scalar-relativistic CCSD(T) gives an isolated pair of neutral Al and Ca atoms (lowest electronic state found, relative to the separate atoms) (remark: not checked against measurements; less sure, as one determinant describes the pair poorly) a V(r = 0.35 Å) of 1655.7 eV.
scalar-relativistic Hartree-Fock gives a free pair of neutral technetium and lead atoms (zero of energy at infinitely separated atoms, lowest electronic state obtained) (remark: not checked against measurements) a V(r = 0.4 Å) of 7996.7 eV, a V(r = 0.45 Å) of 5585.8 eV, a V(r = 0.5 Å) of 4013.5 eV, a V(r = 0.6 Å) of 2226.7 eV, a V(r = 0.7 Å) of 1298.0 eV and a V(r = 0.8 Å) of 770.5 eV.
scalar-relativistic Hartree-Fock gives a free pair of neutral carbon and mercury atoms (zero of energy at infinitely separated atoms, lowest electronic state obtained) (remark: not checked against measurements) a V(r = 1.1 Å) of 36.18 eV, a V(r = 1.2 Å) of 23.44 eV, a V(r = 1.3 Å) of 15.26 eV, a V(r = 1.4 Å) of 9.941 eV, a V(r = 1.5 Å) of 6.441 eV and a V(r = 1.6 Å) of 4.010 eV.
scalar-relativistic ωB97M-V predicts that a free pair of neutral rhenium and mercury atoms (zero of energy at infinitely separated atoms, lowest electronic state obtained) (remark: not checked against measurements; lacks spin-orbit coupling, which matters here) has a V(r = 2 Å) of 5.986 eV, a V(r = 2.2 Å) of 2.618 eV, a V(r = 2.4 Å) of 1.095 eV, a V(r = 2.6 Å) of 0.413 eV and a V(r = 2.8 Å) of 0.111 eV.
scalar-relativistic LDA gives a free pair of neutral nitrogen and silicon atoms (zero of energy at infinitely separated atoms, lowest electronic state obtained) (remark: not checked against measurements; the basis may hold a barely bound electron too tightly) a V(r = 0.15 Å) of 3880.7 eV.
scalar-relativistic MP2 predicts that a free pair of neutral beryllium and vanadium atoms (zero of energy at infinitely separated atoms, lowest electronic state obtained) (remark: not checked against measurements) has a V(r = 0.7 Å) of 86.35 eV, a V(r = 0.8 Å) of 50.92 eV, a V(r = 0.9 Å) of 30.18 eV, a V(r = 1 Å) of 18.42 eV, a V(r = 1.1 Å) of 11.93 eV and a V(r = 1.3 Å) of 5.753 eV.
scalar-relativistic r²SCAN gives an isolated system of two neutral niobium atoms (zero of energy at infinitely separated atoms, lowest electronic state obtained) (remark: not checked against measurements) a V(r = 1.3 Å) of 37.11 eV, a V(r = 1.4 Å) of 20.03 eV, a V(r = 1.5 Å) of 9.556 eV, a V(r = 1.6 Å) of 3.381 eV, a V(r = 1.8 Å) of -2.234 eV and a V(r = 2 Å) of -3.443 eV.
scalar-relativistic r²SCAN gives an isolated pair of neutral Tc and Sn atoms (lowest electronic state found, relative to the separate atoms) (remark: not checked against measurements; r2SCAN's free Tc atom has a configuration that isn't the lowest in CCSD(T)) a V(r = 1.1 Å) of 157.1 eV, a V(r = 1.2 Å) of 103.8 eV, a V(r = 1.3 Å) of 68.62 eV, a V(r = 1.4 Å) of 45.33 eV, a V(r = 1.5 Å) of 29.57 eV and a V(r = 1.6 Å) of 18.58 eV.
scalar-relativistic PBE0 gives an isolated pair of neutral K and Sb atoms (lowest electronic state found, relative to the separate atoms) (remark: not checked against measurements) a V(r = 0.6 Å) of 1005.5 eV, a V(r = 0.7 Å) of 595.5 eV, a V(r = 0.8 Å) of 372.7 eV, a V(r = 0.9 Å) of 245.9 eV, a V(r = 1 Å) of 167.4 eV and a V(r = 1.1 Å) of 115.4 eV.
scalar-relativistic CCSD(T) gives a free pair of neutral fluorine and technetium atoms (zero of energy at infinitely separated atoms, lowest electronic state obtained) (remark: not checked against measurements) a V(r = 0.7 Å) of 231.6 eV, a V(r = 0.8 Å) of 130.5 eV, a V(r = 0.9 Å) of 75.82 eV, a V(r = 1 Å) of 44.74 eV, a V(r = 1.1 Å) of 26.04 eV and a V(r = 1.2 Å) of 14.44 eV.
scalar-relativistic LDA predicts that an isolated pair of neutral Si atoms (lowest electronic state found, relative to the separate atoms) (remark: not checked against measurements) has a V(r = 0.9 Å) of 73.80 eV, a V(r = 1 Å) of 49.29 eV, a V(r = 1.1 Å) of 33.07 eV, a V(r = 1.2 Å) of 21.69 eV, a V(r = 1.3 Å) of 13.44 eV and a V(r = 1.4 Å) of 7.476 eV.
scalar-relativistic MP2 predicts that a free pair of neutral scandium and technetium atoms (zero of energy at infinitely separated atoms, lowest electronic state obtained) (remark: not checked against measurements; far from CCSD(T), as second order isn't enough) has a V(r = 1.3 Å) of 17.72 eV, a V(r = 1.4 Å) of 7.561 eV, a V(r = 1.5 Å) of 1.485 eV and a V(r = 1.6 Å) of -1.836 eV.
scalar-relativistic MP2 gives a free pair of neutral hydrogen and gallium atoms (zero of energy at infinitely separated atoms, lowest electronic state obtained) (remark: not checked against measurements) a V(r = 0.05 Å) of 6095.1 eV, a V(r = 0.07 Å) of 3831.0 eV, a V(r = 0.1 Å) of 2254.2 eV, a V(r = 0.125 Å) of 1580.8 eV, a V(r = 0.15 Å) of 1160.1 eV and a V(r = 0.2 Å) of 672.8 eV.
scalar-relativistic LDA gives an isolated system of two neutral neon atoms (zero of energy at infinitely separated atoms, lowest electronic state obtained) (remark: the same calculation in r2SCAN missed its lab check on noble gases' repulsion below 80 eV) a V(r = 0.8 Å) of 64.40 eV, a V(r = 0.9 Å) of 48.49 eV, a V(r = 1 Å) of 34.39 eV, a V(r = 1.1 Å) of 22.52 eV, a V(r = 1.2 Å) of 14.24 eV and a V(r = 1.3 Å) of 8.877 eV.
scalar-relativistic CCSD(T) predicts that a free pair of neutral technetium and cesium atoms (zero of energy at infinitely separated atoms, lowest electronic state obtained) (remark: not checked against measurements) has a V(r = 0.8 Å) of 663.0 eV, a V(r = 0.9 Å) of 423.1 eV, a V(r = 1 Å) of 276.7 eV, a V(r = 1.1 Å) of 181.2 eV, a V(r = 1.2 Å) of 120.2 eV and a V(r = 1.3 Å) of 79.66 eV.
scalar-relativistic Hartree-Fock gives an isolated pair of neutral Zr and La atoms (lowest electronic state found, relative to the separate atoms) (remark: not checked against measurements) a V(r = 2.4 Å) of 0.399 eV.
scalar-relativistic r²SCAN predicts that a free pair of neutral sulfur and iridium atoms (zero of energy at infinitely separated atoms, lowest electronic state obtained) (remark: not checked against measurements) has a V(r = 0.7 Å) of 556.5 eV, a V(r = 0.8 Å) of 337.1 eV and a V(r = 0.9 Å) of 204.7 eV.
scalar-relativistic r²SCAN predicts that a free pair of neutral carbon and phosphorus atoms (zero of energy at infinitely separated atoms, lowest electronic state obtained) (remark: not checked against measurements) has a V(r = 0.3 Å) of 970.4 eV, a V(r = 0.35 Å) of 673.1 eV, a V(r = 0.4 Å) of 477.4 eV, a V(r = 0.45 Å) of 346.5 eV, a V(r = 0.5 Å) of 257.4 eV and a V(r = 0.6 Å) of 151.9 eV.
scalar-relativistic PBE0 predicts that an isolated pair of neutral Ni and In atoms (lowest electronic state found, relative to the separate atoms) (remark: not checked against measurements) has a V(r = 0.7 Å) of 626.3 eV, a V(r = 0.8 Å) of 381.0 eV, a V(r = 0.9 Å) of 240.0 eV, a V(r = 1 Å) of 152.9 eV, a V(r = 1.1 Å) of 97.66 eV and a V(r = 1.2 Å) of 61.94 eV.
scalar-relativistic LDA gives a free pair of neutral beryllium and aluminum atoms (zero of energy at infinitely separated atoms, lowest electronic state obtained) (remark: not checked against measurements) a V(r = 1.2 Å) of 11.26 eV, a V(r = 1.3 Å) of 7.880 eV, a V(r = 1.4 Å) of 5.287 eV, a V(r = 1.5 Å) of 3.350 eV, a V(r = 1.6 Å) of 1.953 eV and a V(r = 1.8 Å) of 0.355 eV.
scalar-relativistic Hartree-Fock gives an isolated pair of neutral W and Pb atoms (lowest electronic state found, relative to the separate atoms) (remark: not checked against measurements; lacks spin-orbit coupling, which matters here) a V(r = 1.2 Å) of 152.8 eV, a V(r = 1.3 Å) of 103.0 eV, a V(r = 1.4 Å) of 70.41 eV, a V(r = 1.5 Å) of 48.12 eV, a V(r = 1.6 Å) of 32.65 eV and a V(r = 1.8 Å) of 14.85 eV.
scalar-relativistic Hartree-Fock gives a free pair of neutral fluorine and iodine atoms (zero of energy at infinitely separated atoms, lowest electronic state obtained) (remark: not checked against measurements) a V(r = 0.2 Å) of 8673.0 eV, a V(r = 0.25 Å) of 5344.1 eV, a V(r = 0.3 Å) of 3532.8 eV, a V(r = 0.35 Å) of 2464.7 eV, a V(r = 0.4 Å) of 1767.6 eV and a V(r = 0.45 Å) of 1281.2 eV.
scalar-relativistic Hartree-Fock predicts that a free pair of neutral potassium and bromine atoms (zero of energy at infinitely separated atoms, lowest electronic state obtained) (remark: not checked against measurements) has a V(r = 0.5 Å) of 1252.9 eV, a V(r = 0.6 Å) of 709.0 eV, a V(r = 0.7 Å) of 441.6 eV, a V(r = 0.8 Å) of 291.6 eV, a V(r = 0.9 Å) of 197.1 eV and a V(r = 1 Å) of 133.4 eV.
scalar-relativistic ωB97M-V predicts that a free pair of neutral iron and iodine atoms (zero of energy at infinitely separated atoms, lowest electronic state obtained) (remark: not checked against measurements) has a V(r = 0.7 Å) of 656.4 eV, a V(r = 0.8 Å) of 406.4 eV, a V(r = 0.9 Å) of 258.7 eV, a V(r = 1 Å) of 163.9 eV, a V(r = 1.1 Å) of 104.3 eV and a V(r = 1.2 Å) of 68.35 eV.